## In5Sb (space group Amm2)
r²SCAN results
ρλ along the worst axis: 18.3 ×10⁻¹⁶ Ω m²